Q: What does r2SCAN+U+rVV10 give for Ni₄O₃(OH)₂ in P3̄m1?
A: The magnetic moment is 0.00 μB per atom.

Q: What does r2SCAN+rVV10 give for WNi3P5 in P4/mmm?
A: The magnetic moment is 0.00 μB per atom.

Q: What does r²SCAN give for CuGa2VN4 in Pm (remark: the magnetic order is undecided)?
A: The magnetic moment is 0.01 μB per atom.

Task: estimate the r²SCAN result for Gd₃RuO₇ in Cmc2₁ (remark: the magnetic order is undecided).
Answer: magnetic moment 0.64 μB per atom

Task: estimate the r²SCAN result for TaRhCu in Pnma.
Answer: magnetic moment 0.00 μB per atom

Task: estimate the r²SCAN result for Ba₂InCrN₄ in C2/m.
Answer: magnetic moment 0.00 μB per atom

Task: estimate the r²SCAN result for MgTcCN in R3m.
Answer: magnetic moment 0.00 μB per atom

Q: What does r2SCAN+rVV10 give for Mg3CdTe4 in P-43m?
A: The magnetic moment is 0.00 μB per atom.

Q: What does r2SCAN+rVV10 give for Ag₄ZnS₃ in Pm?
A: The magnetic moment is 0.00 μB per atom.

Task: estimate the r2SCAN+U result for Cs₂BaFeI₅F in Cm.
Answer: magnetic moment 0.00 μB per atom

Q: What does r²SCAN give for Ba₂AgAu₆ in P31m?
A: The magnetic moment is 0.00 μB per atom.

Task: estimate the r²SCAN result for Al₃B₂ in P3̄m1.
Answer: magnetic moment 0.00 μB per atom

Task: estimate the r2SCAN+rVV10 result for InGaSe3 in P61.
Answer: magnetic moment 0.00 μB per atom

Q: What does r2SCAN+rVV10 give for Ni₂Bi in C2/m (remark: the magnetic order is undecided)?
A: The magnetic moment is 0.36 μB per atom.

Task: estimate the r²SCAN result for Sr₂AgF₇ in C2.
Answer: magnetic moment 0.00 μB per atom

Task: estimate the r²SCAN result for Sr₄SiSe₂ in Amm2.
Answer: magnetic moment 0.00 μB per atom

Q: What does r²SCAN give for ZrNiSi in Pnma?
A: The magnetic moment is 0.00 μB per atom.

Q: What does r2SCAN+rVV10 give for BaZrNbSe₅ in P1̄ (remark: the magnetic order is undecided)?
A: The magnetic moment is 0.00 μB per atom.

Q: What does HSE give for Fe2(P2O7)Cl2 in C2?
A: The magnetic moment is 0.00 μB per atom.

Q: What does r2SCAN+rVV10 give for KSn₄S₈ in C2/m?
A: The magnetic moment is 0.00 μB per atom.

Q: What does r2SCAN+U give for CuFeNbO₆ in P2₁?
A: The magnetic moment is 0.00 μB per atom.

Q: What does r2SCAN+rVV10 give for AgGa2As in Pm?
A: The magnetic moment is 0.00 μB per atom.

Q: What does r2SCAN+rVV10 give for Sc2GeS5 in P-1?
A: The magnetic moment is 0.00 μB per atom.

Task: estimate the r²SCAN result for Mn₃Ga₂Si₄ in Cmcm.
Answer: magnetic moment 0.00 μB per atom

Q: What does r²SCAN give for Ti₄SiN₂ in Cmcm?
A: The magnetic moment is 0.00 μB per atom.

Task: estimate the r²SCAN result for La₃Ru₇ in P6̄.
Answer: magnetic moment 0.00 μB per atom

Q: What does r²SCAN give for YNbF6 in R-3m?
A: The magnetic moment is 0.00 μB per atom.

Q: What does r2SCAN+rVV10 give for Sn₃O₅Te in P2₁/m?
A: The magnetic moment is 0.00 μB per atom.

Q: What does GGA-PBEsol give for inverse spinel nickel aluminum oxide in P4₁22?
A: The magnetic moment is 0.00 μB per atom.

Task: estimate the r2SCAN+rVV10 result for Bi2GaSnTe6 in P21/m.
Answer: magnetic moment 0.00 μB per atom

Q: What does r²SCAN give for Sc2Se3 in Fddd?
A: The magnetic moment is 0.00 μB per atom.

Q: What does r²SCAN give for Lu₂ZnO₄ in Fd3̄m?
A: The magnetic moment is 0.00 μB per atom.